Computed values

When oxygen-site nitrogen in scheelite-type calcium molybdenum oxide [I4_1/a] (6.25% N-doped) is calculated with PBEsol, the net spin magnetization integrated over the cell is 1 μB and the maximum local spin moment is 0.619 μB. When wurtzite zinc(II) sulfide (10-10) [P6_3mc] (6.6 Å thick film) is calculated with WC (remark: doubtful: it includes the strain energy of another functional's geometry), the surface energy σ is 0.46 J/m2. When NbTaN (11-20) [P3m1] (4.7 Å thick film) is calculated with PBEsol, the surface energy σ is 2.90 J/m2. When a neutral vacant carbon site in 3C-carborundum [F-43m] (supercell size: 54 atoms) is calculated with PBEsol (remark: doubtful), the net spin magnetization integrated over the cell is 0.003 μB. We ran PBEsol on the (10-10) surface of wurtzite CuI [P63mc] (14.5 Å film) and found that its E_vac − E_CBM is 3.21 eV. Measurements on CuI (F-43m) find an electron affinity of 3 eV. When the (100) surface of KLaTi2O6 [I-42m] (5.5 Å film) is calculated with LDA (remark: doubtful: it includes the strain energy of another functional's geometry), the surface energy σ is 1.02 J/m2. We ran HSE06@PBE on the (001) surface of MgHf2O5 [Cmcm] (10.4 Å film) and found that its ionization energy is 6.66 eV. When ordered Sc0.5In0.5N (11-20) [R-3m] (9.8 Å thick film) is calculated with PBEsol, the average nearest-neighbor distance ⟨d_NN⟩ is 2.151 Å, the film thickness t from the outermost nuclear positions is 8.031 Å and the closest atom–atom distance is 2.061 Å.